We ran rev-vdW-DF2 on a parallel bilayer of MgCl2 on GaS in AbbA AbC stacking (sites labeled bottom to top, uppercase for anions and lowercase for cations, strained to the same lattice parameter) (remark: not checked against measurements) and found that its total energy with respect to AbbA BcA stacking is 49.73 meV per unit cell, its van der Waals gap (distance between facing atomic planes) is 3.683 Å and its electrostatic potential jump from the vacuum below to the vacuum above is 46.8 mV.

We ran optB86b-vdW on a HfSSe (S-Hf-Se from the bottom) on GaSe bilayer with the GaSe layer on AbbA and the HfSSe layer on CaB sites (sites labeled bottom to top, uppercase for anions and lowercase for cations, strained to the same lattice parameter) (remark: not checked against measurements; sensitive to the choice of valence shells) and found that its total energy with respect to AbbA BcA stacking is 13.30 meV per unit cell and its van der Waals gap (distance between facing atomic planes) is 3.165 Å.